the reaction Mo(CH2CHCH2)* → Mo* + CH2CHCH2* on Mo(110) by optB88-vdW//rev-vdW-DF2 (remark: this method puts whole depositions too far uphill) → surface reaction energy ΔE, each adsorbate in its own cell -0.15 eV